Calculated properties

- linzhiite (iron disilicide), point defect Zr_Fe, site fraction 1/8: PBEsol substitution energy E_sub 3.46 eV
- In2Al5As6Sb in Cm, no. 8, point defect Sn_Al (site 1 of 5), site fraction 1/10: r²SCAN+SOC (remark: doubtful: it includes the strain energy of another functional's geometry) substitution energy E_sub 1.80 eV
- Co3Zn2Ge2 in R-3m, no. 166, point defect Rh_Co (11-fold site), site fraction 1/12: HSE06 substitution energy E_sub -1.52 eV
- molybdenum mononitride (MoN) in P31c, no. 159, point defect Cu_Mo (site 1 of 2), site fraction 1/16: HSE06 substitution energy E_sub 2.62 eV
- lead(II,IV) oxide (Pb3O4) in P42/mbc, no. 135, point defect Tl_Pb (3-fold site), site fraction 1/12: LDA (remark: doubtful: it includes the strain energy of another functional's geometry) substitution energy E_sub 1.85 eV
- BaNi4O8 in R-3m, S substituting for Ni (site 1 of 2), 1 in 8: PBEsol substitution energy E_sub 0.06 eV
- NiWO4 in P2/c, Sb substituting for W, 1 in 4: PBEsol (remark: not the ground state) substitution energy E_sub 3.84 eV
- wurtzite-stannite Cu2HgSiS4, point defect Cr_Si, site fraction 1/4: HSE06 substitution energy E_sub 1.07 eV
- ScAlO3 perovskite in Pnma, S substituting for O (site 2 of 2), 1 in 24: PBEsol+D3(BJ)-ATM substitution energy E_sub 5.33 eV
- TaMo3S4Se4, Te substituting for S (site 2 of 4) in a sheet, 1 in 12: LDA (remark: doubtful: it includes the strain energy of another functional's geometry) substitution energy E_sub 1.33 eV
- delta-tungsten mononitride in P-6m2, no. 187, point defect Zn_W, site fraction 1/18: PBEsol substitution energy E_sub -0.50 eV
- hexagonal close-packed aluminum, point defect Pb_Al, site fraction 1/48: PBEsol (remark: doubtful) substitution energy E_sub 1.37 eV
- In2AlNP2 in P1, no. 1, point defect S_N (next to 4 In), site fraction 1/4: PET-OMAD-S (machine-learned potential) substitution energy E_sub -1.54 eV
- WSTe in F-43m, no. 216, point defect Br_S, site fraction 1/16: r2SCAN (remark: doubtful: the cells may differ in a second way, such as a distortion that only some of them made, so their differences needn't come from the stated change) substitution energy E_sub 0.90 eV
- In7P2Sb5 in P1, S substituting for Sb (site 5 of 5), 1 in 10: LDA (remark: doubtful: it includes the strain energy of another functional's geometry) substitution energy E_sub -0.45 eV
- rock salt titanium mononitride, point defect Rh_Ti, site fraction 1/16: optB88-vdW (remark: doubtful: it includes the strain energy of another functional's geometry) substitution energy E_sub 5.84 eV
- TiNi2 in P63/mmc, no. 194, point defect Al_Ni (site 1 of 2), site fraction 1/24: HSE06 substitution energy E_sub -1.42 eV
- Ca3LaPd4 in P4/mmm, Y substituting for La, 1 in 4: PET-MAD-S 1.6 (machine-learned potential) substitution energy E_sub -0.26 eV
- GaAl4As2Sb3 in I-4m2, no. 119, point defect Zn_Ga, site fraction 1/5: PBEsol substitution energy E_sub 0.59 eV
- AuSnInSe3 in Cmcm, no. 63, point defect Bi_Sn, site fraction 1/6: r2SCAN (remark: doubtful) substitution energy E_sub 0.88 eV
- AgVO3 in P1, Au substituting for Ag (site 2 of 4), 1 in 8: r2SCAN substitution energy E_sub 1.14 eV
- InGaAlSb3 in P2, no. 3, point defect Tl_In, site fraction 1/4: PET-OMat-S (machine-learned potential) substitution energy E_sub 0.53 eV
- body-centered cubic vanadium, point defect Lu_V, site fraction 1/32: MACE-MPA-0 (machine-learned potential) substitution energy E_sub 2.14 eV
- Mg2B in P-3m1, no. 164, point defect Ga_B, site fraction 1/18: MACE-MPA-0 (machine-learned potential) substitution energy E_sub 1.20 eV
- Cu2ZnSnSe3Te in Cm, no. 8, point defect Mg_Zn, site fraction 1/4: HSE06 (remark: doubtful: it includes the strain energy of another functional's geometry) substitution energy E_sub -0.97 eV
- Nb3Se4 in P63/m, Pd substituting for Nb, 1 in 12: SOGGA (remark: doubtful: it includes the strain energy of another functional's geometry) substitution energy E_sub 1.83 eV
- In2Al2P3As in Fmm2, no. 42, point defect Ge_As, site fraction 1/4: HSE06 (remark: doubtful: it includes the strain energy of another functional's geometry) substitution energy E_sub 2.23 eV
- Pt2Zn3Sn2 in P63/mmc, In substituting for Zn (9-fold site), 1 in 18: PBEsol substitution energy E_sub 0.46 eV
- NiAs-type scandium monotelluride in P63/mmc, no. 194, point defect Mo_Sc, site fraction 1/24: PBEsol substitution energy E_sub 3.36 eV
- RhNiSi2 in P4mm, no. 99, point defect Co_Ni, site fraction 1/8: PBEsol substitution energy E_sub 0.31 eV
- CuZn2AlTe4 in I-42m, no. 121, point defect In_Al, site fraction 1/5: r²SCAN+rVV10 substitution energy E_sub 0.33 eV
- copper selenophosphate (Cu3PSe4) in Pmn21, no. 31, point defect Sn_Se (site 2 of 3), site fraction 1/16: optB86b-vdW (remark: doubtful: it includes the strain energy of another functional's geometry) substitution energy E_sub 1.14 eV